Calculated properties

defect chalcopyrite HgIn2Te4 was studied in HSE06, with r²SCAN's spin-orbit correction, where its calculated photodiode band gap equals 1.04 eV.
the (010) Be2CaTe3 surface (No. 9) was studied in DFT-r2SCAN, where its γ_surf equals 0.4 J/m^2.
the (103) Al2Co3Fe surface (No. 123) was studied in r²SCAN+rVV10, where its γ_surf equals 2.7 J/m^2.
Ag2ZnBr2Cl2 (Pmn21) was studied in DD-r²SCANH with spin-orbit coupling, where its calculated band gap E_g equals 4.7 eV.
Au2Y (No. 74) was studied in DFT-r2SCAN, where its ρ_calc equals 12.32 g/cc, its energy relative to the most stable decomposition products equals 88 meV/atom, its E_coh equals 4.47 eV atom⁻¹ and its electronic density of states at the Fermi level N(E_F) equals 0.48 per eV per atom.
B2O6Pb3 (No. 12) was studied in r²SCAN+rVV10, where its compression modulus equals 46 GPa.
Within r²SCAN+rVV10, NaNi3S3 (No. 176) is found to have a formation energy from the elements of -0.6 eV atom⁻¹.
Within HSEsol, Ag2Ga2SeTe3 (No. 5) is found to have a volume per atom of 28 Å^3/atom.
InSiTe3 (No. 162) was studied in r²SCAN with independent particles and HSE06's gap, where its spread of the absorption onset energy E_onset between polarisations equals 0.08 eV, its high-frequency dielectric constant ε_∞ in the independent-particle approximation equals 11.92, its photovoltaic efficiency limit for an absorber thickness of 500 nm equals 14.2 % and its abs. coeff. (589 nm) equals 20.07 per μm.
Within DFT-r2SCAN, the (100) B2 AgSc surface is found to have a γ_surf of 1.4 J/m^2.
Within r²SCAN+U, BiNiO4 (No. 109) is found to have a formation energy from the elements of -0.9 eV atom⁻¹.
BaGeO6Te (No. 149) (gap: G0W0) was studied in G0W0 from r²SCAN, where its calculated lowest direct QP bandgap (G0W0, before subtracting the exciton binding energy) equals 6.23 eV.
Within vdW-DF-cx, dizirconium carbide (No. 166) is found to have a volume per atom of 17 Å^3/atom.
Within r²SCAN+rVV10, Rb2TiTeS2 (Cmcm) is found to have a calculated smallest direct band-gap energy E_g,dir of 1.10 eV.
double perovskite Ba2MnMoO6 was studied in Boltzmann equation in r²SCAN+U, where its coherence fraction κ_C/κ_L at 300 K (r2SCAN+U, BTE) equals 9.94 % and its mode-averaged phonon linewidth normalized by frequency at 300 K in r2SCAN with a Hubbard U correction equals 2.9 %.
the (115) As4BaCu2 surface (No. 70) was studied in DFT-r2SCAN, where its work function φ equals 4.3 eV.